DFT results

## HfSSe (Se-Hf-S from the top) on ZrS$_2$ in the AbC CbA stacking, stacking listed bottom to top, anions in uppercase, layers strained to a common in-plane lattice constant
optB86b-vdW results
remark: not checked against measurements; sensitive to the choice of valence shells
stacking energy with respect to AbC AcB: 61.34 meV per unit cell
vdW gap d$_{vdW}$ (atomic plane to atomic plane): 3.469 angstrom